First-principles data

[PBEsol] Mo4 N4 Ta3 W1 [P4mm], -1.5% isotropic strain within the (001) plane: unit-cell parameter a = 3.012 Å, lattice constant c = 15.70 Å, theoretical density = 13.60 g/cm^3, average distance from each atom to its closest neighbor = 2.154 Å, distance from tungsten to the closest atom in its first coordination shell = 2.153 Å, longest W–X distance (X = first-shell neighbor) = 2.219 Å